DFT results

Compound, Space group, Method, Remark, Enthalpy of formation [eV per atom]
FePb2TaO6, Fm-3m, PBEsol, -, -1.76
Zr3TiC4, Pm-3m, optB88-vdW, doubtful: it includes the strain energy of another functional's geometry, -0.99
TiCrCSi, R3m, PBEsol, -, -0.47
Hf2CN, Fd-3m, PET-OMat-S (machine-learned potential), -, -1.47
CuIn, R-3m, PET-MAD-S 1.6 (machine-learned potential), -, 0.12
CoPt3Ge2Si2, Pm, PBE, -, -0.52
AuYS2, P3m1, PET-MAD-S 1.6 (machine-learned potential), -, -1.27
BaSrHf2O6, P4/mmm, PBE, doubtful: it includes the strain energy of another functional's geometry, -3.41